formula, symmetry, theory, density of states within about 0.4 eV of the Fermi level [states/eV per atom]
alpha-MoB2, P6/mmm, vdW-DF3-opt1, 0.488